At the r2SCAN+rVV10 level, an I atom occupying a S lattice site (I_S) in orthorhombic antimony(III) sulfide (4c Wyckoff site, 3 Sb neighbors, mean distance 2.63 Å) shows a Bader charge of the I atom (defect charge +1) of -0.34 e and a Bader charge of the I atom (defect charge -1) of -0.39 e.